Calculated properties

compound, space group, case, functional, remark, result
PtPdSi2, "Pmn21, no. 31", "(100) surface, 3.6 Å slab", vdW-DF-cx, doubtful: it includes the strain energy of another functional's geometry, surface formation energy 1.62 J/m2
CoCuSbAs, "P3m1, no. 156", "(11-20) surface, 7.6 Å slab", PBE, -, average DOS within approximately ±0.2 eV of the Fermi level 0.522 states/eV per atom
sillimanite (Al2SiO5), Pnma, "P substituting for O (next to 1 Si), 1 in 20", LDA, -, net magnetic moment of the simulation cell (spin only) 1 Bohr magnetons; maximum spin magnetic moment on a single atom 0.728 Bohr magnetons
CsK3Se6, "Cm, no. 8", -, PBE, -, computed electronic band gap 0.73 eV